Simulation summary

- CH3CH(CH3)OH* dissociation to CH3C(CH3)OH* + H* on F/Ru(0001) with 11.8 F atoms/nm², 1.02 nm² cell: RPBE//rev-vdW-DF2 (remark: the barrier may be too high, as the path starts above the reactants' lowest state; the barrier may be too low, as DFT didn't follow the whole path; any barrier to entering the layer is left out) saddle-point energy with respect to the gaseous reactant 1.03 eV